Calculated properties

Cr<sub>2</sub>GeN (space group Cmcm, no. 63) by DFT (r2SCAN) -> net magnetic moment μ 0.00 μB per atom
Bi<sub>6</sub>MoO<sub>9</sub>Cl<sub>6</sub> (space group P2<sub>1</sub>/m, no. 11) by r2SCAN+D4 -> net magnetic moment μ 0.00 μB per atom